clean TiN(100) surface, reaction Ru(EtCp)2 → C14H17Ru* + H* (by C-H scission, on the surface's metal atoms; Ru(EtCp)2 = bis(ethylcyclopentadienyl)ruthenium) at a full inhibitor layer of 1-octanethiol (bound by OctSH → C8H17S* + ½ H2; 5.6 per nm²), cell footprint 1.78 nm², gas pressure set to 10 Pa; transition-state theory on r2SCAN+rVV10 (remark: not checked against measurements; from a constrained structure, not a true saddle; its electronic state is in doubt; with estimated vibrations); Arrhenius activation energy of the reaction from the adsorbed state (250 °C): 6.87 eV; log10 of the prefactor of the reaction from the adsorbed state in s⁻¹ (250 °C): 13.5; log10 of the rate constant of the reaction from the adsorbed state in s⁻¹ (250 °C): -52.7
a-Al₂O₃ with an OH site density of 7.2 sites/nm², reaction O-H* + MoO2Cl2 → O-MoO2Cl* + HCl at a full inhibitor layer of pinacolborane (bound by HBpin + H* → BC6H12O2* + H2; 2.7 per nm²), less one molecule per cell,, in-plane cell area 1.11 nm²; r2SCAN+rVV10 (remark: not checked against measurements; one patch of a glass that a learned potential made; the slab has a lower form); transition-state energy (relative to the separated reactants): -0.57 eV; activation barrier (from the adsorbed state): 0.91 eV